Calculated properties

According to at 0 K, r2SCAN+rVV10, tetragonal MgNa2SiSe4 (space group I-42m) has a largest clamped electro-optic coefficient of 2.18 pm/V, a largest product of refractive index cubed and clamped Pockels coefficient of 23.8 pm/V and a clamped (n³r/ε)_max with ε along the field of 2.00 pm/V.

At the r2SCAN+D4 level, monoclinic Bi2Sb2Br3Cl (space group Pm) shows a highest pure quadrupole resonance frequency of bismuth-209 of 261.7 MHz.

According to r2SCAN+rVV10, rhombohedral Mo6HoS8 (space group R-3) has a Drude plasma energy (maximum over directions) of 2.19 eV and a ratio of the largest to the intermediate principal plasma frequency of 2.0.

At the HSE06+D3 level, monoclinic Sn2Na2S3 (space group C2/m) shows a net magnetic moment μ of 0.0 μB/atom.